Calculated properties

hybrid DFT (HSE06) gives trigonal BaCa2Fe2O9Ru in P3m1, #156 (remark: doubtful: it includes the strain energy of another functional's geometry) a mixing energy relative to Ba3RuFe2O9 and Ca3RuFe2O9 in the P-3m1 structure of 3.910 meV/atom.